Formula & Case & Functional & Remark & ¹⁷O quadrupolar coupling constant C_Q [MHz] & Electric-field-gradient (EFG) asymmetry η \\
\hline
reduced-density amorphous InGaZnO₄ (ρ = 4.75 g cm⁻³) & O atom (neighbours Zn at 1.85 Å (which has 3 O), Ga at 1.89 Å (4 O), In at 2.12 Å (3 O); 2.71 Å from the defect) at an O vacancy holding one H (charge +1; as H on metal; the missing O was bonded to 2 In and 1 Zn; nearest metals In at 2.1 Å, Zn at 2.5 Å, In at 2.6 Å, Zn at 2.9 Å and Zn at 3.7 Å) & r²SCAN & such values missed their lab check; a learned potential made the glass & 4.70 & 0.81 \\